amorphous SiBCN with 8 at.% H (Si28B24N54C8H10 model), reaction Si-C + H2 → Si-H + H-C of one molecule with one Si-C bond, for one representative 1.9 Å Si–C bond, attacked Si coordinated by 3 N and 1 C, leaving C by 2 B and 2 Si, at 99°, 107° and 119° to the breaking bond
functional: r2SCAN on r2SCAN+rVV10 geometries
remark: not checked against measurements; the glass is a bond-switching model; this glass's gap and easiest reactions may be those of defects
initial-state energy (molecule next to the bond) referenced to the free gas and the bare glass: -0.08 eV